[r²SCAN+rVV10] In2GaAlAs4 in P-4m2, neutral In vacancy, 32-atom cell, from the pure elements: ΔEf = 3.88 eV
[HSE06] In3CuAg4 in P3m1, no. 156, neutral Ag-site vacancy (site 3 of 4), 32-atom supercell, elemental reference states (remark: doubtful: it includes the strain energy of another functional's geometry): ΔEf = 0.74 eV
[r²SCAN+SOC] Sn3NiPd2Sc3 in P-62m, no. 189, neutral antisite Sn on the Pd sublattice, 27-atom supercell, elemental reference states (remark: doubtful: it includes the strain energy of another functional's geometry): ΔEf = 2.29 eV
[PBEsol] La2Zn5Sn in P21/m, neutral Zn-on-Sn antisite, 32-atom cell, from the pure elements: ΔEf = 1.28 eV
[r²SCAN+SOC] ZnIr3V2 in P4/mmm, no. 123, neutral vanadium-site vacancy, 24-atom supercell, elemental reference states (remark: doubtful: it includes the strain energy of another functional's geometry): ΔEf = 2.40 eV
[LDA] SnZr2Hf2Se10 in P-3m1, no. 164, neutral Zr-site vacancy, 45-atom supercell, elemental reference states (remark: doubtful: it includes the strain energy of another functional's geometry): ΔEf = 7.69 eV
[r²SCAN+D3(BJ)-ATM] GaMg2 in R32, no. 155, neutral Mg-site vacancy (next to 4 Ga and 8 Mg), gallium-rich, 24 atoms/cell (remark: doubtful: it includes the strain energy of another functional's geometry): ΔEf = 0.75 eV
[rev-vdW-DF2] Al2ScLa in Fm-3m, no. 225, neutral antisite La on the Al sublattice, 64-atom supercell, elemental reference states (remark: doubtful: it includes the strain energy of another functional's geometry): ΔEf = 1.55 eV
[SevenNet-l3i5 (machine-learned potential)] ZrLi2Cs2Se4 in C222, no. 21, neutral Li-site vacancy (site 2 of 2), 36-atom supercell, elemental reference states: ΔEf = 2.14 eV
[PBEsol] In2Pd5Sc in I4/mmm, no. 139, neutral In-site vacancy, 32-atom supercell, elemental reference states: ΔEf = 1.35 eV
[rev-vdW-DF2] Pt3ZrS2Se6 in P3m1, no. 156, neutral Pt-site vacancy (site 2 of 3), 36-atom supercell, elemental reference states: ΔEf = 3.41 eV
[r²SCAN] TiZr2GeO8 in C2/m, no. 12, neutral O-site vacancy (next to 1 Ge and 2 Zr), 36-atom supercell, elemental reference states: ΔEf = 4.49 eV